Task: estimate the PBEsol result for a slab cut parallel to the (10-10) plane of Ti$_{3}$Ni$_{3}$GeSi$_{2}$ (film thickness ~10 Å, plane indexed on the ordered lattice, Sn replacing the outermost Si atoms).
Answer: calculated E$_{gap}$ 0.00 eV

Q: What does PBEsol+DMFT give for ordered V$_{3}$As$_{0.5}$P$_{0.5}$ in Pm-3, #200?
A: The calculated E$_{gap}$ is 0.00 eV.